{"formula": "cristobalite-like germanium diselenide", "sg": "I-42d", "case": "W_i center", "xc": "r2SCAN+rVV10", "W–Se nearest-neighbour bond length for charge +3 [Å]": 2.55, "W–Se nearest-neighbour bond length for charge +2 [Å]": 2.56, "W–Se nearest-neighbour bond length for charge +1 [Å]": 2.47, "W–Se nearest-neighbour bond length for charge 0 [Å]": 2.48, "W–Se nearest-neighbour bond length for charge -1 [Å]": 2.30, "W–Se nearest-neighbour bond length for charge -2 [Å]": 2.23}